Calculations on 8H-ZnS (P6₃mc) with HSE06@PBE yield a calculated min. direct gap of 3.179 eV. When it is measured, the band gap is 3.83 eV (8H).
Calculations on ordered CsTlBr₀.₅Cl₂.₅ (I4mm) with PET-OMAD-S (machine-learned potential) yield a V/N of 34.5 Å3/atom.